Q: What does vdW-DF-cx give for the (11-20) facet of Zn2MgTe3 in P3m1, No. 156 (thickness t = 6.7 Å)?
A: The calculated direct band gap is 2.179 eV.